{"compound": "FrK2NbO4(100)", "space_group": "I-42m", "system": "9.7 Å thick film", "method": "r2SCAN", "IP [eV]": 5.6}
{"compound": "ZrTi2Sn2S10", "system": "nanosheet", "method": "LDA", "IP [eV]": 6.4}
{"compound": "Yb2Si2O7", "system": "(110)-oriented slab, approx. thickness 11 Å, Se instead of the outermost O", "method": "HSE06", "remark": "4f levels left out", "IP [eV]": 7.3}
{"compound": "HgPb2Br4", "space_group": "C2/m", "system": "(001) surface, 7.2 Å film", "method": "SOGGA", "IP [eV]": 6.2}
{"compound": "Na2BaSiSe4(100)", "space_group": "I-42m", "system": "7.4 Å thick film", "method": "AM05", "IP [eV]": 5.5}
{"compound": "PbGe2F6(010)", "space_group": "C2/m", "system": "6.9 Å thick film", "method": "r2SCAN", "remark": "doubtful: the cells may differ in a second way, such as a distortion that only some of them made, so their differences needn't come from the stated change", "IP [eV]": 7.2}
{"compound": "Si3Ge2Sn(010)", "space_group": "Cm", "system": "H-passivated thin film, t = 6.0 Å", "method": "r2SCAN", "IP [eV]": 4.8}
{"compound": "Rb2VF2Cl4(110)", "space_group": "C2/m", "system": "5.6 Å thick film", "method": "HSE06", "IP [eV]": 7.6}